Simulation summary

With r²SCAN+rVV10, we obtain for Sc6Ni16Ge7 in Fm-3m (remark: the magnetic order is undecided) a magnetization M of 0.03 μ_B/atom.
Calculations on trititanium pentoxide in C2/m with r²SCAN yield a magnetization M of 0.00 μ_B/atom.
Calculations on Th₅GeSe₄ in Immm with r²SCAN yield a magnetization M of 0.00 μ_B/atom.
Calculations on YFe₂SiC in Cmcm with r²SCAN yield a magnetization M of 0.00 μ_B/atom.
With HSE06, we obtain for Li2C2 in Immm a magnetization M of 0.00 μ_B/atom.
Calculations on zinc cyanamide in I-42d with HSE06+D3 yield a magnetization M of 0.00 μ_B/atom.
With HSE06, we obtain for the calcium tungsten oxide Ca₂WO₅ in P2₁/c a magnetization M of 0.00 μ_B/atom.
With r²SCAN, we obtain for NdHfSbO₆ in P312 (remark: 4f moments left out) a magnetization M of 0.00 μ_B/atom.